Task: estimate the PBEsol on rescaled r2SCAN geometries result for S trapped at a vacancy of Al in CuAl2 [I4/mcm] (S next to 4 Al and 2 Cu) (remark: not checked against measurements).
Answer: Eb of interstitial S to the vacancy (no ZPE, Eb > 0 for attraction) 1.50 eV and vacancy trap binding energy for the sulfur interstitial (attraction positive, r2SCAN ZPVE included) 1.51 eV

Q: What does PBEsol on rescaled r2SCAN geometries give for S trapped at a vacancy in Ir [Fm-3m] (S next to 8 Ir) (remark: not checked against measurements; the small cell strains the interstitial, raising its energy)?
A: The Eb of interstitial S to the vacancy (no ZPE, Eb > 0 for attraction) is 4.61 eV and the vacancy trap binding energy for the sulfur interstitial (attraction positive, r2SCAN ZPVE included) is 4.66 eV.